TPSS run on InGaP2 (Pm), neutral Ga-on-In antisite (site 1 of 3), 24-atom cell, from the pure elements (remark: doubtful: it includes the strain energy of another functional's geometry) finished: formation energy E_f = -0.51 eV
SevenNet-l3i5 (machine-learned potential) run on Co2FeNiPt4 (P-4m2) (remark: doubtful: it relaxed to a cell whose proportions differ from the given one's by over 8%) finished: formation energy referenced to the P-4m2 phases of FePt4Ni3 and FePt4Co3 = 31.05 meV atom⁻¹
r2SCAN+rVV10 run on AsBr2Pb2Rb (11-20) (P-6m2), 6.4-Å-thick slab finished: ionization potential = 4.61 eV
PET-OMat-S (machine-learned potential) run on AlAs3In2 (I-4m2) finished: cell volume per atom = 27.4 Å³ per atom
PBEsol run on GaS (gallium monosulfide) (Pnnm) finished: E_form = -0.60 eV per atom; vs measured: GaS (P63/mmc): formation enthalpy = -209.3 kJ/mol (298 K)
PBEsol run on O9Pb3Ti2Zr (Cm), Zr(Pb)^× center (5-fold site), simulation box of 30 atoms finished: average outward breathing displacement of the defect's nearest neighbours = -0.164 Å, largest host-atom relaxation distance = 0.626 Å
PBEsol run on Pb2SSe, sheet (remark: doubtful) finished: ionization potential = 4.41 eV
r2SCAN run on HfZrCN (R3m), neutral H interstitial, 28-atom cell, from the pure elements (remark: doubtful: it includes the strain energy of another functional's geometry) finished: formation energy E_f = 1.53 eV
PBE0 run on schafarzikite-type zinc antimonite, Al(Zn) center, substitution level 1/4 (remark: doubtful) finished: net magnetic moment of the simulation cell (spin only) = 0.000 Bohr magnetons, maximum local spin moment = 0.000 Bohr magnetons
PBEsol run on WSiC2 (P3m1) finished: lattice parameter along the a axis = 3.083 Å, lattice constant c = 11.10 Å
LDA+SOC run on KGeI3 (potassium germanium triiodide) (R3m) finished: directionally averaged hole effective mass (harmonic mean) = 0.248 mₑ
LDA run on NiW (110) (P4/mmm), 3.7-Å-thick slab finished: calculated energy gap = 0.00 eV
LDA run on S4TaZr (P2/m), V(Ta)^× center, simulation box of 24 atoms finished: density of states within about 0.4 eV of the Fermi energy = 0.237 states/eV per atom
LDA run on Se2Te2TiW (P-6m2), P(Se) center, dopant: P, 12.5% finished: density of states within about 0.4 eV of the Fermi energy = 0.631 states/eV per atom
r2SCAN run on InN2Sc (R-3m), V(N)^× center, simulation box of 28 atoms finished: net magnetic moment of the simulation cell (spin only) = 0.999 Bohr magnetons, maximum local spin moment = 0.072 Bohr magnetons
r2SCAN run on O4TaV (F222) finished: lattice parameter along the a axis = 5.506 Å, cell length b = 5.507 Å, lattice constant c = 9.655 Å, calculated density = 6.714 g cm⁻³, average distance from each atom to its closest neighbor = 1.982 Å, average distance from Ta to its 6 nearest neighbors = 1.982 Å